Computed values

When As2 Mg2 Ni1 Ru1 [#72] is calculated with r²SCAN, the interband ε2 (3 eV) is 11 and the interband ε2 (5 eV) is 8.9.

When N4 Sc3 Ta1 [#65] is calculated with r²SCAN, the interband ε2 (0.5 eV) is 13, the interband ε2 (0.75 eV) is 3.3, the interband ε2 (1 eV) is 6.7, the interband ε2 (1.25 eV) is 9.3, the interband ε2 (1.5 eV) is 4.6 and the interband ε2 (2 eV) is 1.5.

We ran r²SCAN on Ni2 Ta3 Zr1 [#42] and found that its interband ε2 (0.5 eV) is 89, its interband ε2 (0.75 eV) is 72, its interband ε2 (1 eV) is 54, its interband ε2 (1.25 eV) is 45, its interband ε2 (1.5 eV) is 36 and its interband ε2 (2 eV) is 26.

We ran r²SCAN on Ca1 Nb3 O12 Sr4 [#229] and found that its interband ε2 (0.5 eV) is 0.62, its interband ε2 (0.75 eV) is 0.00, its interband ε2 (1 eV) is 0.00, its interband ε2 (1.25 eV) is 0.05, its interband ε2 (1.5 eV) is 0.33 and its interband ε2 (2 eV) is 0.11.

We ran r²SCAN on Mo1 Ta2 Zn1 [#123] and found that its interband ε2 (0.5 eV) is 45, its interband ε2 (0.75 eV) is 37, its interband ε2 (1 eV) is 38, its interband ε2 (1.25 eV) is 35, its interband ε2 (1.5 eV) is 34 and its interband ε2 (2 eV) is 29.

When Cu5 Nb1 Ni6 [#10] is calculated with r²SCAN, the interband ε2 (3 eV) is 13 and the interband ε2 (5 eV) is 7.1.

We ran r²SCAN on Al1 Rh5 Sc4 [#123] and found that its interband ε2 (0.5 eV) is 114, its interband ε2 (0.75 eV) is 70, its interband ε2 (1 eV) is 42, its interband ε2 (1.25 eV) is 25, its interband ε2 (1.5 eV) is 19 and its interband ε2 (2 eV) is 12.

When Rh2HfAl [I4/mmm] is calculated with r²SCAN, the interband ε2 (3 eV) is 11 and the interband ε2 (5 eV) is 14.

When Au3 Hf2 Pd3 [#155] is calculated with r²SCAN, the interband ε2 (0.5 eV) is 18, the interband ε2 (0.75 eV) is 4.8, the interband ε2 (1 eV) is 3.0, the interband ε2 (1.25 eV) is 5.9, the interband ε2 (1.5 eV) is 11 and the interband ε2 (2 eV) is 29.

We ran r²SCAN on Cu2 Ga2 La1 Pd1 [#65] and found that its interband ε2 (3 eV) is 12 and its interband ε2 (5 eV) is 8.1.

When Al3 Ir2 Rh1 [#123] is calculated with r²SCAN, the interband ε2 (0.5 eV) is 23, the interband ε2 (0.75 eV) is 27, the interband ε2 (1 eV) is 26, the interband ε2 (1.25 eV) is 23, the interband ε2 (1.5 eV) is 19 and the interband ε2 (2 eV) is 14.

When Ga3 Pt1 Zr3 [#12] is calculated with r²SCAN, the interband ε2 (0.5 eV) is 77, the interband ε2 (0.75 eV) is 51, the interband ε2 (1 eV) is 34, the interband ε2 (1.25 eV) is 24, the interband ε2 (1.5 eV) is 19 and the interband ε2 (2 eV) is 18.

When Li1 O8 [#166] is calculated with r2SCAN+rVV10, the interband ε2 (0.5 eV) is 13, the interband ε2 (0.75 eV) is 10, the interband ε2 (1 eV) is 2.7, the interband ε2 (1.25 eV) is 1.8, the interband ε2 (1.5 eV) is 0.17 and the interband ε2 (2 eV) is 0.03.

When C2 Cu1 Ga1 Hf4 [#187] is calculated with r²SCAN, the interband ε2 (3 eV) is 11 and the interband ε2 (5 eV) is 7.9.

When Ca5 Pd6 Si6 [#229] is calculated with r²SCAN, the interband ε2 (3 eV) is 9.3 and the interband ε2 (5 eV) is 5.5.

When Ca2 Pt3 Si4 Ta1 [#115] is calculated with r²SCAN, the interband ε2 (3 eV) is 9.3 and the interband ε2 (5 eV) is 8.2.

We ran r²SCAN on ScTi2Pt9 [P4/mmm] and found that its interband ε2 (3 eV) is 33 and its interband ε2 (5 eV) is 7.3.

When Ba3 Ga1 O1 [#221] is calculated with r2SCAN+rVV10, the interband ε2 (3 eV) is 5.9 and the interband ε2 (5 eV) is 3.3.

We ran r²SCAN on ScZn4Ga [P6/mmm] and found that its interband ε2 (0.5 eV) is 37, its interband ε2 (0.75 eV) is 31, its interband ε2 (1 eV) is 36, its interband ε2 (1.25 eV) is 36, its interband ε2 (1.5 eV) is 31 and its interband ε2 (2 eV) is 21.

We ran r²SCAN on Y3RhIn3Ge2 [P-62m] and found that its interband ε2 (3 eV) is 16 and its interband ε2 (5 eV) is 7.7.

When Pt5InBi [P4/mmm] is calculated with r²SCAN, the interband ε2 (3 eV) is 12 and the interband ε2 (5 eV) is 6.2.

We ran r²SCAN on PtAgAu [P3m1] and found that its interband ε2 (0.5 eV) is 47, its interband ε2 (0.75 eV) is 54, its interband ε2 (1 eV) is 32, its interband ε2 (1.25 eV) is 19, its interband ε2 (1.5 eV) is 15 and its interband ε2 (2 eV) is 15.

We ran r²SCAN on Cr3 Si1 Ta2 [#194] and found that its interband ε2 (0.5 eV) is 86, its interband ε2 (0.75 eV) is 54, its interband ε2 (1 eV) is 40, its interband ε2 (1.25 eV) is 50, its interband ε2 (1.5 eV) is 42 and its interband ε2 (2 eV) is 33.

We ran r²SCAN on C1 Hf1 In1 Ti1 [#187] and found that its interband ε2 (0.5 eV) is 22, its interband ε2 (0.75 eV) is 25, its interband ε2 (1 eV) is 29, its interband ε2 (1.25 eV) is 19, its interband ε2 (1.5 eV) is 22 and its interband ε2 (2 eV) is 19.

We ran r²SCAN on BaCu2BSe4 [I-42m] and found that its interband ε2 (3 eV) is 3.4 and its interband ε2 (5 eV) is 7.8.

We ran r²SCAN on Nb4AuZnC2 [P-6m2] and found that its interband ε2 (0.5 eV) is 44, its interband ε2 (0.75 eV) is 46, its interband ε2 (1 eV) is 38, its interband ε2 (1.25 eV) is 35, its interband ε2 (1.5 eV) is 23 and its interband ε2 (2 eV) is 21.

We ran r²SCAN on Mg1 Y2 [#123] and found that its interband ε2 (0.5 eV) is 42, its interband ε2 (0.75 eV) is 31, its interband ε2 (1 eV) is 27, its interband ε2 (1.25 eV) is 22, its interband ε2 (1.5 eV) is 19 and its interband ε2 (2 eV) is 14.

We ran r²SCAN on Ni1 Rh1 Ta4 [#97] and found that its interband ε2 (0.5 eV) is 91, its interband ε2 (0.75 eV) is 60, its interband ε2 (1 eV) is 56, its interband ε2 (1.25 eV) is 45, its interband ε2 (1.5 eV) is 37 and its interband ε2 (2 eV) is 29.

We ran r²SCAN on Au3 Cu4 [#139] and found that its interband ε2 (0.5 eV) is 60, its interband ε2 (0.75 eV) is 22, its interband ε2 (1 eV) is 16, its interband ε2 (1.25 eV) is 8.0, its interband ε2 (1.5 eV) is 4.8 and its interband ε2 (2 eV) is 7.0.

We ran r²SCAN on Au1 Ca3 Zn8 [#160] and found that its interband ε2 (3 eV) is 8.3 and its interband ε2 (5 eV) is 4.4.

When YSc2B6 [P6/mmm] is calculated with r²SCAN, the interband ε2 (3 eV) is 10 and the interband ε2 (5 eV) is 7.6.

When Sc2Zr3Rh2 [C2/m] is calculated with r²SCAN, the interband ε2 (0.5 eV) is 73, the interband ε2 (0.75 eV) is 53, the interband ε2 (1 eV) is 46, the interband ε2 (1.25 eV) is 34, the interband ε2 (1.5 eV) is 28 and the interband ε2 (2 eV) is 21.